First-principles data

Within r²SCAN+rVV10, H3SiNMe2 adsorbed on the clean Ni(100) surface (coverage 1.04 per nm², reacted: split into SiC2H6N (on Ni) and 3 × H (on Ni), 3 Si-H bonds opened) is found to have a nonlocal dispersion component of E_ads of -0.46 eV.